Calculated properties

With r2SCAN+rVV10, we obtain for Zn(NH$_3$)$_2$Cl$_2$ (space group #46) an electron DOS effective mass of 0.41 mₑ, a N$_c$ at 300 K of 6.6e+18 cm^-3, an energy separation between the two lowest conduction bands of 1.56 eV, a hole eff. mass of 1.6 mₑ, a hole density-of-states effective mass of 2.1 mₑ and an effective DOS N$_v$ (T = 300 K) of 7.6e+19 cm^-3.
Calculations on SrTa$_2$O$_6$ (space group #12) with DFT (r2SCAN) yield an electron DOS effective mass of 1.8 mₑ, a N$_c$ at 300 K of 5.9e+19 cm^-3, an energy separation between the two lowest conduction bands of 0.47 eV, a hole eff. mass of 2.0 mₑ, a hole density-of-states effective mass of 2.9 mₑ and an effective DOS N$_v$ (T = 300 K) of 1.3e+20 cm^-3.
Calculations on In$_2$HfI$_6$ (space group #148) with r2SCAN+rVV10 yield an electron DOS effective mass of 4.3 mₑ, a N$_c$ at 300 K of 2.2e+20 cm^-3, an energy separation between the two lowest conduction bands of 0.00 eV, a hole eff. mass of 1.1 mₑ, a hole density-of-states effective mass of 4.8 mₑ and an effective DOS N$_v$ (T = 300 K) of 2.6e+20 cm^-3.
Calculations on La$_4$N$_2$Se$_3$ (space group #62) with r2SCAN+rVV10 yield an electron DOS effective mass of 1.6 mₑ, a N$_c$ at 300 K of 4.9e+19 cm^-3, an energy separation between the two lowest conduction bands of 0.00 eV, a hole eff. mass of 0.84 mₑ, a hole density-of-states effective mass of 1.7 mₑ and an effective DOS N$_v$ (T = 300 K) of 5.4e+19 cm^-3.
Calculations on C$_{23}$H$_{13}$Cl$_2$NO (space group #2) with r2SCAN+rVV10 yield an electron DOS effective mass of 6.8 mₑ, a N$_c$ at 300 K of 4.5e+20 cm^-3, an energy separation between the two lowest conduction bands of 0.03 eV, a hole eff. mass of 14 mₑ, a hole density-of-states effective mass of 10 mₑ and an effective DOS N$_v$ (T = 300 K) of 7.9e+20 cm^-3.
With DFT (r2SCAN), we obtain for Sr$_4$HgSn$_2$ (space group #166) an electron DOS effective mass of 1.6 mₑ, a N$_c$ at 300 K of 4.9e+19 cm^-3, an energy separation between the two lowest conduction bands of 0.74 eV, a hole eff. mass of 0.29 mₑ, a hole density-of-states effective mass of 0.33 mₑ and an effective DOS N$_v$ (T = 300 K) of 4.8e+18 cm^-3.
Calculations on CdZn$_3$Al$_8$S$_{16}$ (space group #160) with DFT (r2SCAN) yield an electron DOS effective mass of 0.85 mₑ, a N$_c$ at 300 K of 2e+19 cm^-3, an energy separation between the two lowest conduction bands of 0.00 eV, a hole eff. mass of 1.1 mₑ, a hole density-of-states effective mass of 5.5 mₑ and an effective DOS N$_v$ (T = 300 K) of 3.2e+20 cm^-3.
With r2SCAN+rVV10, we obtain for Rb$_3$Mg$_2$NpSe$_6$ (space group #12) an electron DOS effective mass of 6.0 mₑ, a N$_c$ at 300 K of 3.7e+20 cm^-3, an energy difference from the first conduction band to the next with the same spin of 0.01 eV, a hole eff. mass of 6.7 mₑ, a hole density-of-states effective mass of 5.5 mₑ and an effective DOS N$_v$ (T = 300 K) of 3.2e+20 cm^-3.
Calculations on C$_3$H$_7$N$_3$O$_4$S (space group #14) with r2SCAN+rVV10 yield an electron DOS effective mass of 3.7 mₑ, a N$_c$ at 300 K of 1.8e+20 cm^-3, an energy separation between the two lowest conduction bands of 0.00 eV, a hole eff. mass of 8.8 mₑ, a hole density-of-states effective mass of 9.5 mₑ and an effective DOS N$_v$ (T = 300 K) of 7.4e+20 cm^-3.
With r2SCAN+rVV10, we obtain for RaYCuSe$_3$ (space group #63) an electron DOS effective mass of 0.58 mₑ, a N$_c$ at 300 K of 1.1e+19 cm^-3, an energy separation between the two lowest conduction bands of 0.47 eV, a hole eff. mass of 0.75 mₑ, a hole density-of-states effective mass of 0.84 mₑ and an effective DOS N$_v$ (T = 300 K) of 1.9e+19 cm^-3.
With r2SCAN+rVV10, we obtain for CsKNa$_2$S$_2$ (space group #99) an electron DOS effective mass of 0.32 mₑ, a N$_c$ at 300 K of 4.5e+18 cm^-3, an energy separation between the two lowest conduction bands of 0.69 eV, a hole eff. mass of 2.3 mₑ, a hole density-of-states effective mass of 3.5 mₑ and an effective DOS N$_v$ (T = 300 K) of 1.6e+20 cm^-3.
Calculations on BaCaMnTe$_3$ (space group #63) with r2SCAN+rVV10 yield an electron DOS effective mass of 0.54 mₑ, a N$_c$ at 300 K of 1e+19 cm^-3, an energy difference from the first conduction band to the next with the same spin of 0.35 eV, a hole eff. mass of 1.8 mₑ, a hole density-of-states effective mass of 3.2 mₑ and an effective DOS N$_v$ (T = 300 K) of 1.5e+20 cm^-3.